{"compound": "trigonal Cd2TeCl2", "space_group": "P-3m1, trigonal", "method": "LDA", "enthalpy of formation [eV/atom]": -0.8}
{"compound": "trigonal GeTiS2Te2", "space_group": "P-3m1, trigonal", "method": "vdW-DF-C09", "enthalpy of formation [eV/atom]": -0.6}